At the r2SCAN+rVV10 level, the reaction GeH3(g) + H* → GeH4(g) (abstraction by a radical) at a surface Si atom on H-passivated Si(001)-2×1 (2.36 nm² cell) (remark: this method missed its lab check on barriers; a barrierless path may exist) shows an activation energy E$_{a}$ measured from the adsorbed state of 0.07 eV, an energy of the activated complex with the isolated reactants taken as zero of -0.16 eV, an activation barrier for the reverse reaction, starting from the adsorbed products of 0.23 eV and an effective activation barrier E$_{eff}$ (maximum height of any state above any preceding state, desorption included) of 0.16 eV. According to HSE06-D3(BJ)//r2SCAN+rVV10 with a CCSD(T) cluster correction, the etch step (*N)2(*NH)Si(CH3) + HF(g) + H2O(g) → (*N)2(*NH)SiF + CH4(g) + H2O(g) (HF replacing CH3, with H2O as the proton's relay) on β-Si3N4(0001) with 6.0 NH2 and 6.0 NH per nm² (1.50 nm² cell) (remark: r2SCAN+rVV10 missed its lab check on barriers) has an E$_{a}$ (from the adsorbed state) of 2.46 eV, a transition-state energy minus the sum of the isolated reactant energies of 1.31 eV and an energy barrier for the reverse reaction, starting from an intermediate of 3.58 eV.